With r2SCAN, we obtain for CaPbWO6 (space group P312) a formation enthalpy of -2.08 eV atom⁻¹.